{"formula": "AlZnPt2 (001)", "sg": "P4/mmm, tetragonal", "xc": "r²SCAN", "work function [eV]": 4.14}
{"formula": "InAsTe3", "sg": "P21/m", "case": "(001) surface", "xc": "r2SCAN+rVV10", "work function [eV]": 5.27}